{"compound": "the reaction Ir(C2H4)(acac)* → Ir(C2H4)* + acac* on Ir(211)", "system": "acac: acetylacetonate", "method": "rev-vdW-DF2", "stretched Ir-O bond length in the TS geometry (bond breaking) [Å]": 2.83, "magnitude of the TS imaginary frequency with the slab atoms held fixed [cm-1]": 46, "Bader charge on the adsorbate in the transition state (net) [e]": -0.32, "ZPE difference between transition state and initial state [eV]": 0.02}